* Sn2PbSi in I-42d, -1% uniaxial strain along [110]: r²SCAN+SOC density of states within about 0.2 eV of the Fermi level 0.052 states/eV per atom
* SrSnSe2 in Cm: GGA-PBEsol energy of formation -1.26 eV per atom
* SrPtAs in P-6m2: GGA-PBEsol resistivity from phonons at 300 K (in the basal plane) 25.10 μΩ cm, resistivity from phonons at 300 K (along c) 184.1 μΩ cm, electron-phonon coupling constant λ 0.696, electrons' mean free path at 300 K 4.166 nm
* tetragonal potassium azide, -1% uniaxial strain along [100]: GGA-PBEsol static permittivity 5.8 [expt.: unstrained KN3 (I4/mcm): static permittivity 6.9]
* Rb₂As₂Cl₃F₅ in #1: WC (remark: doubtful: it includes the strain energy of another functional's geometry) energy of mixing from RbAsF4 and RbAsCl4 in the C2 structure 0.982 meV/atom
* La₃Y₃Zn₃Al₂Ga in #44: GGA-PBEsol density of states within about 0.4 eV of the Fermi level 0.792 states/eV per atom, shear modulus (Hill average) 33.77 GPa, Young's modulus (Hill average) 85.28 GPa, highest zone-centre vibration of the computed cell 234.5 cm⁻¹, energy of mixing from LaYZnAl and LaYZnGa in the F-43m structure -0.971 meV/atom, Poisson's ratio (Hill average) 0.263
* CdHg₂SSe₂ in #36: PET-OMat-S (machine-learned potential) energy of formation -0.32 eV per atom
* PbLaZnNbO₆ in #146: HSE lowest optical phonon at the zone centre (negative if imaginary) 83.01 cm⁻¹
* CaMnF6 in R-3, -4.5% uniaxial strain along [0001], other dimensions held: HISS lowest optical phonon at the zone centre (negative if imaginary) 63.76 cm⁻¹
* ordered Cd₀.₆Zn₀.₄Se₀.₄Te₀.₆ in #160, +1.5% biaxial strain in the (0001) plane, other dimensions held: r²SCAN+D3(BJ) energy relative to the unstrained cell 4.645 meV/atom, mean in-plane stress, positive in tension 1.628 GPa
* PbSnSeTe in #10: optB88-vdW theoretical band gap 0.00 eV
* La₂YRh₃C₆ in #5: SevenNet-l3i5 (machine-learned potential) bulk modulus 133 GPa